Computed values

At the DFT (PBEsol) level, the (11-20) face of rhombohedral CoNiPt2Si2 (R3m) (film 3.8 angstroms in thickness) shows a WF of 4.78 eV.